First-principles data

Formula & Space group & expt. & Functional & Result \\
\hline
ordered P2Te1.5Se1.5 & Cm & - & r2SCAN+rVV10 & density 4.91 g/cm³; energy above competing phases 156 meV/atom; cohesive energy 2.87 eV/atom \\
BaMnS2 & Pnma & density 4.11 g/cm³ (SrZnO2 type, pycnometry) & DFT (r2SCAN) & density 4.19 g/cm³; energy above competing phases -11 meV/atom; cohesive energy 4.61 eV/atom \\
NbPt & Pmma & - & DFT (PBEsol) & density 15.03 g/cm³; energy above competing phases 12 meV/atom; states at Fermi level 0.78 per eV per atom \\
Sc3Se4 & I4/mmm & - & DFT (r2SCAN) & density 4.74 g/cm³; energy above competing phases 55 meV/atom; cohesive energy 5.08 eV/atom; states at Fermi level 0.30 per eV per atom \\
Ba5V5O14 & P-3m1 & - & r2SCAN+U & density 5.53 g/cm³; energy above competing phases 3 meV/atom \\
SrSn2O3 & Pcca & - & r2SCAN+rVV10 & density 4.59 g/cm³; energy above competing phases 133 meV/atom; cohesive energy 4.87 eV/atom \\
Nb4VSi3 & I4/mcm & - & DFT (r2SCAN) & density 6.81 g/cm³; energy above competing phases -17 meV/atom; cohesive energy 6.29 eV/atom; states at Fermi level 0.41 per eV per atom \\
Cs3Eu4YbMo8O32 & P1 & - & DFT (r2SCAN) & density 5.32 g/cm³; energy above competing phases 11 meV/atom; cohesive energy 5.66 eV/atom; states at Fermi level 0.52 per eV per atom \\